r2SCAN+rVV10 predicts that a film of Ti5Si4(101) [P41212] on TaB2(10-12) [P6/mmm] has a work of separation of 3.98 J/m², a shortest distance across of 2.04 Å and a contact potential of 0.45 eV. r2SCAN+rVV10 predicts that a film of CoF2(100) [P42/mnm] on BaSi2O5(100) [Pnma] has a work of separation of 0.29 J/m², a shortest distance across of 2.67 Å and an interface dipole of 0.40 eV. r2SCAN+rVV10 gives P63/mmc Ho(10-11) on P213 RhSi(100) a work of separation of 3.47 J/m², a shortest distance across of 2.70 Å and a contact potential of -1.26 eV. r2SCAN+rVV10 gives a film of SrRuO3(010) [Pnma] on BaTiO3(100) [Amm2] (remark: this method failed a lab check: work of separation) a work of separation of 2.91 J/m². r2SCAN+rVV10 predicts that a film of Mo3Ge(111) [Pm-3n] on Rh2P(111) [Fm-3m] has a work of separation of 4.08 J/m², a shortest distance across of 2.43 Å and a contact potential of -0.54 eV. r2SCAN+rVV10 predicts that a film of YNiSb(110) [F-43m] on La2O2Te(103) [I4/mmm] has a work of separation of 0.94 J/m², a shortest distance across of 2.23 Å and an interface dipole of 0.50 eV. r2SCAN+rVV10 gives a film of SrZnO2(001) [Pnma] on ZrS2(0001) [P-3m1] a work of separation of 0.89 J/m², a shortest distance across of 2.12 Å and an interface dipole of -0.79 eV. r2SCAN+rVV10 predicts that a film of Co2Si(100) [Pnma] on NiSi3P4(100) [I-42m] (remark: this method failed a lab check: work of separation) has a work of separation of 3.97 J/m².